Computed values

We ran ωB97X-D3(BJ) on gaseous TaCl2Br2⁻ (triplet, anion of: dibromodichlorotantalum) and found that its zero-point energy is 0.088 eV, its lowest harmonic wavenumber ν̃_min is 27 1/cm and its maximum harmonic vibrational wavenumber is 343 1/cm.

We ran PBE0-D3(BJ)/SMD//B3LYP-D4 with no outer waters on the aqueous conversion of [Al(C2O4)(OH)(H2O)3] (octahedral, singlet, ligand bound by 2 carboxyl O) to [Al(C2O4)(OH)(H2O)2] (trigonal bipyramidal, singlet, ligand bound by 2 carboxyl O) (balanced by liquid water; ligand, in any protonation state: oxalate) (remark: not checked against measurements) and found that its ΔG° at 25 °C is 6.8 kJ/mol.

When an O atom (bonded to 2 In, 1 Ga and 1 Zn; to 2 In and 1 Ga without the defect; 2.10 Å from the defect) at an O vacancy holding two H (charge 0; as two H on metals; the missing O was bonded to 2 In and 1 Zn; nearest metals In at 2.0 Å, In at 2.1 Å, Zn at 2.2 Å, Ga at 2.9 Å and Zn at 3.3 Å) in a-InGaZnO4 (cooling rate 3 K/ps) is calculated with HSE06 on r2SCAN geometries (remark: such values missed their lab check; a learned potential made the glass), the ¹⁷O quadrupole coupling constant (C_Q) is 2.25 MHz.

When an O atom (bonded to 1 In and 3 Zn; 3.53 Å from the defect) at interstitial H (charge -1; as a hydroxyl; nearest metals In at 2.6 Å, In at 2.7 Å, In at 2.8 Å, In at 2.8 Å and Zn at 3.1 Å) in a-In–Ga–Zn–O with cation ratio In:Ga:Zn = 4:2:3 is calculated with r2SCAN (remark: such values missed their lab check; a learned potential made the glass; it may ionize in a larger cell; metals trap two of the electrons, and in HSE06 such forms are almost never as stable as charge +1; includes a lasting rearrangement of the glass), the ¹⁷O quadrupole coupling constant (C_Q) is 3.06 MHz and the electric field gradient asymmetry parameter is 0.34.

We ran r2SCAN on La_i in a-SiN:H ([H] = 20 at.%) (charge state 0, averaged over the lowest-energy site in each cell) (remark: this method missed its lab check; the glass is a bond-switching model; charge or spin leaves the guest in some cells; the guest binds to a flaw of the glass in some cells) and found that its nearest-neighbor distance of La is 2.46 angstrom.

When RuCp2 adsorbed on TiN(111), with a full layer of O in the places of the next N, and H on one O in three (coverage 1.08 per nm², intact) is calculated with r2SCAN+rVV10 (remark: an idealized termination), the substrate deformation energy E_def,sub is 0.02 eV, the E_def(adsorbate) is 0.02 eV, the interaction term of the adsorption energy, with adsorbate and surface in their deformed geometries is -0.96 eV and the nonlocal dispersion component of E_ads is -0.52 eV.

We ran r2SCAN on the point defect Na_Ir in cubic Ir (Fm-3m) (remark: not checked against measurements) and found that its heat of solution of Na from bulk sodium is 1.44 eV.

We ran PBEsol on r2SCAN+rVV10 geometries on a shorted capacitor of tetragonal (P4mm) KNbO3 (001) between Ir-ended IrAl(001) electrodes (17 cation planes thick, ending in NbO2, CsCl-type IrAl strained to fit the film, abrupt single-domain model) (remark: the same calculation in r2SCAN+rVV10 missed its lab check; the electrode is strained by up to 6.1%; sensitive to the k-mesh; carriers spilled into the film in r2SCAN+rVV10, so barriers and fields reflect a pinned band edge, not the interface; includes any change in the interface's bonding) and found that its electron barrier with polarization pointing away from the electrode minus that with it pointing toward the electrode is 0.61 eV.

We ran r2SCAN on r2SCAN+rVV10 geometries on a surface N atom (bonded to 2 H and Si, and to Al of the adsorbate; donating an H bond to N; 0.1 Å above the adsorbate-free surface's top heavy atom) beside intact adsorbed Al(NMe2)3 on β-Si3N4(0001) with 6.0 NH2 and 6.0 NH per nm² (coverage 0.67 per nm²) and found that its ground-state Bader charge of N is -1.72 e and its Bader charge of N with the core hole (hole charge included) is -1.50 e.

We ran LAK on r2SCAN geometries on an O atom (bonded to 3 In and 1 Zn at 1.95 to 2.24 Å) in amorphous In-Ga-Zn oxide (In:Ga:Zn = 2:2:1) (defect-free, quenched sample 3) (remark: such values missed their lab check; a learned potential made the glass) and found that its ¹⁷O quadrupole coupling constant (C_Q) is -1.82 MHz.

When aqueous [Hf(NH3)(OH)4(H2O)] (distorted octahedral, singlet) is calculated with B3LYP-D4/C-PCM with no outer waters, the bond distance d(O–H) for the H with the most positive atomic charge is 0.971 angstrom, the E_ZPE is 286.5 kJ/mol and the coordination number of hafnium is 6.

When the (CH3)3CN* adlayer on β-Mo2N(001) (Mo/N termination) (periodic surface cell of 1.62 square nanometres) is calculated with RPBE//rev-vdW-DF2 (remark: not checked against measurements; the surface itself rearranges; a forced packing, past saturation), the ΔE_f per adsorbate at θ = 4.9 nm⁻² (ref. CH4(g), NH3(g), H2(g)) is 5.36 eV and the ΔE_f per adsorbate at θ = 5.6 nm⁻² (ref. CH4(g), NH3(g), H2(g)) is 6.05 eV.

When RuH(PF2)(PF3)2* → RuH(PF3)2* + PF2* on Ru(0001) is calculated with harmonic transition-state theory on optB88-vdW//rev-vdW-DF2 (remark: the same calculation in rev-vdW-DF2 missed its lab check on barriers; a bond is so stretched that an adsorbate may be little more than its pieces; a ligand is bound by another atom than usual; the saddle has no imaginary mode on a rigid slab; an earlier saddle may be higher), the common logarithm of the rate constant of the back reaction in s⁻¹ per site, at 300 °C and unit coverages is 9.3.

When the fragmentation of adsorbed CCCCC into CCC and C2 adspecies on Si-terminated t-MoSi2(112) is calculated with RPBE//rev-vdW-DF2 (remark: not checked against measurements; the surface itself rearranges), the ΔE_rxn (species adsorbed separately) is 0.56 eV.

We ran PBE0-D3(BJ)//ωB97X-D3(BJ) on gaseous ZrH2 (name: zirconium dihydride) (remark: not checked against measurements) and found that its vertical ionization energy is 7.09 eV, its first adiabatic ionization energy is 7.03 eV, its vertical first electron affinity is 0.56 eV, its electron affinity (adiabatic) is 0.61 eV and its VDE (anion) is 0.67 eV.

We ran HSE06 on O-vacancy defect in a-In-Ga-Zn-O of metal composition In:Ga:Zn = 3:1:1 (atomic) (168-atom cell, configuration 1, Fermi energy at the conduction band edge, ½O2 reference) (remark: a learned potential made the glass; not checked against measurements) and found that its formation energy of the energetically most favourable site, charge +2 is 1.64 eV and its formation energy of the energetically most favourable site, charge 0 is 2.53 eV.

We ran harmonic transition-state theory on rev-vdW-DF2 on CHCCHCHC* → CCHCHC* + CH* on Co(0001) (remark: this method missed its lab check on barriers) and found that its log10(k_f/s⁻¹) at 200 °C is 1.6, its log10(k_f/s⁻¹) at 300 °C is 3.6, its log10(k_f/s⁻¹) at 400 °C is 5.0 and its common logarithm of the rate constant of the back reaction in s⁻¹ per site, at 300 °C and unit coverages is 6.6.

When Hf(NH2)I on the Hf/N-terminated (100) surface of HfN is calculated with rev-vdW-DF2 (remark: the program warned about an electronic state), the d(Hf_ads–N_surf), shortest is 2.07 angstrom, the shortest Hf(adsorbate)–Hf(surface) bond length is 3.10 angstrom, the d(I_ads–Hf_surf), shortest is 3.08 angstrom, the d(N_ads–Hf_surf), shortest is 2.32 angstrom, the hafnium–iodine bond length in the adsorbate is 2.84 angstrom and the hafnium–nitrogen bond length in the adsorbate is 2.14 angstrom.

We ran B2GP-PLYP-D3(BJ)//ωB97X-D3(BJ) on the ion-pair process e⁻ + AlCl3(PH3) → [AlCl3]⁻ + [PH3]⁺ + e⁻ (gas phase) (remark: not checked against measurements) and found that its thermochemical threshold E_th(0 K) is 9.21 eV.

We ran r2SCAN on cubic Ge (Fd-3m) ((111)[11-2] shear at a constant hydrostatic pressure of 4 GPa, other stress components relaxed, stress and strain relative to the hydrostatic state) (remark: on a k-mesh that may miss the band edges) and found that its calculated band gap at 0% shear strain is 0.59 eV, its calculated band gap at 1.4% shear strain is 0.49 eV, its calculated band gap at 3.5% shear strain is 0.33 eV, its calculated band gap at 7% shear strain is 0.00 eV, its calculated band gap at 10.5% shear strain is 0.00 eV and its calculated band gap at 14% shear strain is 0.00 eV.

We ran r2SCAN on an In atom (bonded to 5 O at 2.12 to 2.25 Å) in amorphous ternary oxide containing indium and zinc in a mole ratio of 1 to 3 (defect-free, melt-quenched sample 3) (remark: such values missed their lab check, which had only other elements; a learned potential made the glass) and found that its quadrupole coupling constant C_Q of ¹¹⁵In is 90 MHz and its electric field gradient asymmetry parameter is 0.72.

We ran RPBE on a 3-atom Co cluster on bare NiSi(010), in the setting Pnma, whose b is the shortest axis (putative global minimum, including any reaction with the surface) (remark: the same calculation in r2SCAN+rVV10 missed its lab check; may include a change of the surface itself; it reacts with the surface, and a lower structure may well be missing; the thin slab distorts; the surface is metastable, as it has a lower form) and found that its E_b = [n E_adatom/slab − E_cluster/slab − (n − 1) E_slab]/n is 0.06 eV, its energy per metal atom referenced to the bulk phase of the metal is -0.33 eV and its per-atom atomisation energy of the adsorbed cluster into gas-phase atoms, leaving the clean slab is 4.68 eV.

We ran ωB97M-V/SMD//B3LYP-D4 with no outer waters on the [PbCl4(H2O)]²⁻ dianion in the aqueous phase (roughly square pyramidal, singlet) and found that its intrinsic atomic orbital partial charge on lead is 0.96 e, its mean q_IAO per Cl ligand is -0.74 e, its intrinsic atomic orbital (IAO) charge of the aqua ligand is 0.01 e and its charge of the most positive hydrogen atom in the intrinsic atomic orbital basis is 0.389 e.

We ran ωB97M-V//PBE0-D3(BJ) on the gas-phase reaction [CaEt2]2 → 2 CaEt2 (remark: not checked against measurements) and found that its 298 K dissociation enthalpy is 242.4 kJ/mol, its reaction free energy at 298 K and 1 bar is 180 kJ/mol, its reaction free energy at 500 K and 1 bar is 139 kJ/mol and its reaction free energy at 700 K and 1 bar is 99 kJ/mol.

We ran LAK on r2SCAN geometries on an In atom (with a share of the trapped electrons; neighbours O at 2.15, 2.23, 2.24, 2.36 and 2.36 Å; nearest metal In at 2.85 Å; 3.03 Å from the defect) at interstitial H (charge -1; as a hydroxyl; nearest metals In at 2.2 Å, In at 2.4 Å, In at 2.5 Å, In at 3.0 Å and In at 3.4 Å) in amorphous In2O3 (remark: such values missed their lab check, which had only other elements; a learned potential made the glass; it may ionize in a larger cell; metals trap two of the electrons, and in HSE06 such forms are almost never as stable as charge +1) and found that its quadrupole coupling constant C_Q of ¹¹⁵In is -59 MHz and its electric field gradient asymmetry parameter is 0.60.

When one Ir atom on free-standing graphene with a divacancy rebuilt as three pentagons and three heptagons is calculated with RPBE on r2SCAN+rVV10 geometries (remark: the same calculation in r2SCAN+rVV10 missed its lab check), the E_bind at the most favourable binding site, free-atom reference, positive when bound is 2.28 eV, the transition-state energy for penetration relative to the free atom is -0.21 eV, the energy at the most stable site relative to an adatom on the pristine sheet is -1.63 eV and the energy at the through-sheet saddle point with respect to an adatom on the defect-free sheet is 0.44 eV.

We ran transition-state theory with Eckart tunneling on PBE0-D3(BJ)//ωB97X-D3(BJ) on the gas-phase reaction of TaCl5 with (CH3)3CNH2 to form Ta((CH3)3CNH)Cl4 by proton transfer and HCl elimination (remark: the same calculation in ωB97M-V missed its lab check on rates) and found that its log10 k at 100 °C (high-pressure limit, k in cm³ molecule⁻¹ s⁻¹) is -19.1, its log10 k at 200 °C (high-pressure limit, k in cm³ molecule⁻¹ s⁻¹) is -18.2, its log10 k at 300 °C (high-pressure limit, k in cm³ molecule⁻¹ s⁻¹) is -17.7 and its log10 k at 400 °C (high-pressure limit, k in cm³ molecule⁻¹ s⁻¹) is -17.2.

When gaseous AlS⁺ (triplet, cation of: aluminium monosulfide) is calculated with PBE0-D3(BJ)//ωB97X-D3(BJ) (remark: the singlet is spin-contaminated, so the true gap is probably about twice this), the electronic energy difference (singlet minus triplet) is 0.11 eV.

When the point defect Si_O in monoclinic HfZrO4 (P2_1) (ordered alloy, Wyckoff position 2a, neighbors: 2 Zr + 1 Hf + 1 O, mean distance 2.21 Å) is calculated with DD-RSH-CAM, the trap level E_t − E_v (0/2−) is 5.29 eV and the trap depth E_c − E_t (0/2−) is 1.45 eV.

When interstitial H near the a-HfO2/a-SiO2 interface (depth of 4.0 Å in amorphous SiO2 from interface 2, 1 O neighbor(s) in charge state +1, 1 Si neighbor(s) in charge state -1, E_F = E_VBM of a-HfO2, referenced to molecular H2) is calculated with HISS (remark: one site in one model; its depth differs with its charge; not checked against measurements), the E_f (q = +1) is -2.98 eV.

When an O vacancy in amorphous In-Ga-Zn oxide (In:Ga:Zn = 2:3:1) is calculated with HISS + transition-state theory with r2SCAN prefactors (remark: a learned potential made the glass; not checked against measurements), the standard deviation over samples of the activation energy of the defect's diffusivity at charge +2, 100 to 400 °C is 0.30 eV.

We ran HSE06 (partly with r2SCAN force constants) + T-matrix and Boltzmann transport on the point defect Te_C in 4H-SiC (P6_3mc) (1×10²⁰ cm⁻³ neutral defects on carbon k sites in 4H, averaged over crystal directions) (remark: the same calculation in r2SCAN missed its lab check; from a small supercell, whose images affect the defect strongly) and found that its κ_L (300 K, defect mass perturbation only) is 158 W m-1 K-1 and its κ_lat at 300 K with the defect modeled as a pure force-constant perturbation is 271 W m-1 K-1.